First-principles data

crystal & symmetry & case & theory & remark & result \\
\hline
SiO$_{2}$(101) (α-cristobalite, 4.9 Si–CH$_{3}$ nm⁻²) & - & surface Si atom (bonded to 3 O, and to O of the adsorbate; 2.3 Å below the adsorbate-free surface's top heavy atom) beside reacted CO2 (turned into C2H3O2 (with CH3 from the slab, on Si)), surface coverage 0.61 nm⁻² & r2SCAN on r2SCAN+rVV10 geometries & other products may be lower & Bader charge of Si (ground state) 3.23 e; Bader charge of Si (with the core hole, counting its charge) 3.49 e \\
bare Si(100), with buckled dimers (p(2×2)) & - & surface Si atom (bonded to 3 Si, and to C of the adsorbate; 0.3 Å below the adsorbate-free surface's top heavy atom; one of 2 alike) beside intact adsorbed benzotriazole, coverage 0.85 per nm² & r2SCAN on r2SCAN+rVV10 geometries & - & Bader charge of Si (ground state) 0.47 e; Bader charge of Si (with the core hole, counting its charge) -0.73 e; range of the initial-state Si 2p3/2 shifts over the like atoms (highest less lowest) 0.09 eV \\
beta-Si$_{3}$N$_{4}$ & P6$_{3}$/m, hexagonal & vacancy on the N sublattice neighboring a C dopant on a Si site, charge -1, on the N site with 3 Si at 1.73 to 1.74 Å, atom: Si with 3 N at 1.78 to 1.79 Å and 1 Si at 2.48 Å, 1.5 Å from the defect & r2SCAN & the vacancy's electrons may be shared out unevenly & Bader charge of Si (ground state) 2.21 e; change in the Bader charge of Si (from the perfect crystal) -0.87 e \\